At the r²SCAN level, K replacing Si in α-N$_{4}$Si$_{3}$ (substitutional on Wyckoff letter c (multiplicity 6), nitrogen coordination number 4, mean neighbour distance 1.74 Å) (remark: this charge state isn't settled) shows a d$_{min}$(K–N), q = +1 of 2.52 angstrom and a K dopant offset from the lattice site at q = +1 of 2.92 angstrom.